Simulation summary

CH2CH2I adsorbed on O-precovered Ru(0001) with 9.8 O atoms per nm², lateral cell area: 1.02 nm² | rev-vdW-DF2 | shortest adsorbate-to-substrate C–Ru bond distance: 2.18 Å | shortest adsorbate-to-substrate I–Ru bond distance: 2.69 Å | longest C-H bond length in the adsorbate: 1.10 Å | r(C–C) within the adsorbate: 1.50 Å | C–I bond length in the adsorbate: 2.20 Å
adsorbed CHNH2 on Al/Ru-terminated RuAl(110) | rev-vdW-DF2 | shortest adsorbate-to-substrate C–Ru bond distance: 2.06 Å | shortest adsorbate-to-substrate C–Al bond distance: 2.42 Å | shortest adsorbate-to-substrate N–Al bond distance: 2.03 Å | C–H bond length in the adsorbate: 1.11 Å | C–N bond length in the adsorbate: 1.51 Å | N–H bond length in the adsorbate: 1.03 Å